1. Heusler YCu2In (space group Fm-3m): r²SCAN B_0 94 GPa
2. HgRhSiO4(OH) (space group Pnma): GGA-PBEsol total magnetic moment per atom 0.00 μB per atom
3. AcN2 (space group P3121): r²SCAN B_0 105 GPa
4. tetragonal CdF2 (space group P42/mnm): r2SCAN+rVV10 (remark: or more) minimum interband spacing to the next-higher band over near-edge electron states 5.00 eV, energy separation to the next conduction band at the CBM 5.00 eV